{"compound": "Mg5 Pt3", "space_group": "P1̄, No. 2", "system": "neutral magnesium monovacancy (V_Mg) (site 3 of 3), 32-atom simulation cell", "method": "PBEsol", "density of states within about 0.4 eV of the Fermi energy [states/eV per atom]": 0.338}
{"compound": "C2 Hf3 N2 Zr1(112̄0) surface", "space_group": "R3m, No. 160", "system": "6.5 Å slab", "method": "HSE06", "remark": "doubtful: it includes the strain energy of another functional's geometry", "E_surf [J/m^2]": 3.42}
{"compound": "Co6 Ti5 Zn1(001) surface", "space_group": "Immm, No. 71", "system": "6.2 Å slab", "method": "PBEsol", "avg. NN distance r_NN [angstrom]": 2.427, "film thickness measured between the outermost atomic centers [angstrom]": 4.371, "shortest interatomic distance d_min [angstrom]": 2.357}
{"compound": "In1 Pd2 Zn1", "space_group": "Fm3̄m, No. 225", "method": "LDA", "ΔE_f [eV/atom]": -0.53}
{"compound": "Li2 Mn1 Sc1 Se4", "space_group": "P2/m, No. 10", "method": "PBEsol", "density of states within about 0.4 eV of the Fermi energy [states/eV per atom]": 0.236, "spin polarisation of the electronic states near the Fermi level [%]": 75.96, "maximum local spin moment [μB]": 3.751}
{"compound": "Ba2TiSe4", "space_group": "I4/mmm", "method": "PBEsol", "ΔE_f [eV/atom]": -1.67}
{"compound": "C1 Sc6 Si2", "space_group": "Fm3̄m, No. 225", "method": "PBEsol", "average volume per atom [Å³ per atom]": 18.1}
{"compound": "Hf1 Mo1 N1", "space_group": "P4/nmm, No. 129", "system": "oxygen substitutional on nitrogen (O_N), 1 of 8 replaced", "method": "BEEF-vdW", "density of states within about 0.4 eV of the Fermi energy [states/eV per atom]": 0.385}
{"compound": "Br4 H4 O3 S1 Zr4", "space_group": "R3m, No. 160", "method": "SevenNet-l3i5+D3(BJ) (machine-learned potential)", "average volume per atom [Å³ per atom]": 16.6}
{"compound": "monoclinic BaIrO3", "space_group": "C2/m", "system": "Co substituting for Ir (site 2 of 4), 1 in 6", "method": "PBEsol", "density of states within about 0.4 eV of the Fermi energy [states/eV per atom]": 0.500, "spin polarisation of the electronic states near the Fermi level [%]": -15.91, "cell spin magnetic moment [μB]": 3.518, "maximum local spin moment [μB]": 0.480}
{"compound": "NiCuTe", "space_group": "P4/nmm", "system": "(001) surface, 11.5 Å film", "method": "r2SCAN", "work function φ [eV]": 4.27}
{"compound": "Pd4 Sn1 Y2(101̄1) surface", "space_group": "R3̄m, No. 166", "system": "3.9 Å slab", "method": "PBEsol", "E_surf [J/m^2]": 1.55}
{"compound": "Ge6 Ta2 W1", "space_group": "C222, No. 21", "system": "gallium substitutional on germanium (Ga_Ge) (next to 5 Ge, 2 Ta and 3 W), 1 of 24 replaced", "method": "r²SCAN+rVV10", "density of states within about 0.4 eV of the Fermi energy [states/eV per atom]": 0.292}
{"compound": "Ir1 Mn1 Si1 Zr1", "space_group": "F4̄3m, No. 216", "method": "DD-PBE0", "theoretical band gap E_g [eV]": 0.94}
{"compound": "RhPt5Pd4", "space_group": "P4/mmm", "method": "N12", "density of states within about 0.2 eV of the Fermi energy [states/eV per atom]": 1.901}
{"compound": "Mn1 Sc2 Si2 Ti1", "space_group": "P4̄m2, No. 115", "method": "PBEsol", "a-axis length [angstrom]": 3.723, "c [angstrom]": 7.023}